Calculated properties

| Formula | Method | Remark | Forward activation barrier from the adsorbed reactant [eV] |
|---|---|---|---|
| the reaction cyclo[CCCH2CH2CCCHCH]* → cyclo[CCCH2CHCCCHCH]* + H* on Ir(100) | optB88-vdW//rev-vdW-DF2 | the same calculation in rev-vdW-DF2 missed its lab check | 1.01 |